DFT results

compound; method; remark; result
Al₂O₃-TiO₂-TeO₂ glass (21.2 mol% Al₂O₃ and 8.5 mol% TiO₂, balance TeO₂); r2SCAN+rVV10; a learned potential made the glass; density ρ 4.74 g/cc
Al₂O₃-HfO₂-MgO glass (20.6 mol% HfO₂ and 20.6 mol% MgO, balance Al₂O₃); r2SCAN+rVV10; a learned potential made the glass; "density ρ 4.255 g/cc; modulus of elasticity in tension 162.895 GPa; average coordination number of the cations 4.897; mean bond distance 1.891 Å; ΔE_form -3.278 eV/atom"